DFT results

cubic MgSnF₆ in Fm3̄m; PBEsol (remark: without LO-TO splitting); top zone-centre optical mode: 638 cm⁻¹
tetragonal Tl₂CdGeTe₄ in I4̄2m; r²SCAN+rVV10 (remark: without LO-TO splitting); top zone-centre optical mode: 220 cm⁻¹
cubic K₃CoF₆ in Fm3̄m; r2SCAN (remark: without LO-TO splitting); top zone-centre optical mode: 581 cm⁻¹